Calculated properties

CdSn$_{3}$Se$_{4}$ [Pm$\bar{3}$m]
functional: DFT-HSE06
remark: doubtful: it includes the strain energy of another functional's geometry
ΔH$_{mix}$ relative to CdSe (Fm$\bar{3}$m) and SnSe (Fm$\bar{3}$m): 15.25 meV/atom